Simulation summary

Task: estimate the r2SCAN meta-GGA result for Ta4Ir in I4/m.
Answer: incompressibility 240 GPa

Q: What does r2SCAN meta-GGA give for CoGe15Te8Se8 in P1?
A: The incompressibility is 28 GPa.

Q: What does r²SCAN+D4 give for rhombohedral aluminium carbide?
A: The incompressibility is 174 GPa.
As measured, Al4C3 (R-3m) has a bulk modulus of 233 GPa.

Task: estimate the r2SCAN meta-GGA result for copper barium tin selenide in Ama2.
Answer: incompressibility 41 GPa

Q: What does r2SCAN meta-GGA give for Fe3Pt13 in Amm2?
A: The incompressibility is 245 GPa.

Task: estimate the r²SCAN+rVV10 result for C6H18B10O2 in P-1.
Answer: incompressibility 11 GPa

Task: estimate the r2SCAN meta-GGA result for SmPdSb2 in P4/nmm.
Answer: incompressibility 73 GPa

Q: What does r²SCAN+rVV10 give for B2 strontium telluride?
A: The incompressibility is 40 GPa.
Measurements on SrTe (Fm-3m) find a bulk modulus of 40 GPa.

Q: What does r2SCAN meta-GGA give for Th3InC2 in P63/mmc?
A: The incompressibility is 88 GPa.

Task: estimate the r2SCAN meta-GGA result for BaAl2O4 in Pnma.
Answer: incompressibility 114 GPa

Task: estimate the r2SCAN meta-GGA result for OsPt15Si8 in F-43m.
Answer: incompressibility 235 GPa

Task: estimate the r²SCAN+U result for Y2NiF8 in C2/m.
Answer: incompressibility 97 GPa

Q: What does r2SCAN meta-GGA give for CaRuPF in P4/nmm?
A: The incompressibility is 99 GPa.

Q: What does r2SCAN meta-GGA give for HfTi2Mn in F-43m?
A: The incompressibility is 89 GPa.

Q: What does r2SCAN meta-GGA give for CaLaCr2O6 in Pmn21?
A: The incompressibility is 198 GPa.

Q: What does r2SCAN meta-GGA give for Pd4GaSi in Pnma?
A: The incompressibility is 171 GPa.

Task: estimate the r2SCAN meta-GGA result for MgNi4O8 in R-3m.
Answer: incompressibility 119 GPa

Task: estimate the r2SCAN meta-GGA result for CaLa5Sn3 in P63/mcm.
Answer: incompressibility 46 GPa

Task: estimate the r2SCAN meta-GGA result for ZrAsSe in Immm.
Answer: incompressibility 100 GPa

Task: estimate the r²SCAN+U+rVV10 result for pseudobrookite ferric titanate.
Answer: incompressibility 193 GPa

Q: What does r²SCAN+U give for Mn2VSbO6 in P1?
A: The incompressibility is 161 GPa.

Task: estimate the r2SCAN meta-GGA result for ScTi2Co3 in P4/mmm.
Answer: incompressibility 141 GPa

Task: estimate the r²SCAN+rVV10 result for Cu3PTe4 in I-42m.
Answer: incompressibility 62 GPa

Task: estimate the r²SCAN+rVV10 result for Bi6MoO12 in R-3.
Answer: incompressibility 84 GPa

Q: What does r2SCAN meta-GGA give for tetragonal NaNbO3 in P4/mbm?
A: The incompressibility is 147 GPa.
Experimentally, NaNbO3 (Pbcm) has a bulk modulus of 157.5 GPa (298 K).

Q: What does r2SCAN meta-GGA give for Pb2CdTeO6 in C2/c?
A: The incompressibility is 113 GPa.

Q: What does r2SCAN meta-GGA give for Ca2ZnAsN in P4/mmm?
A: The incompressibility is 78 GPa.

Q: What does r2SCAN meta-GGA give for Ca3Ni4Ge4 in I-43m?
A: The incompressibility is 96 GPa.

Task: estimate the r2SCAN meta-GGA result for Mn3FeSi4 in R3.
Answer: incompressibility 190 GPa

Q: What does r2SCAN meta-GGA give for Mg2Ag5Sn in Pbam?
A: The incompressibility is 81 GPa.

Q: What does r2SCAN meta-GGA give for Li2ZnSiS4 in I-4?
A: The incompressibility is 49 GPa.

Task: estimate the r2SCAN meta-GGA result for HfOs in Pm-3m.
Answer: incompressibility 236 GPa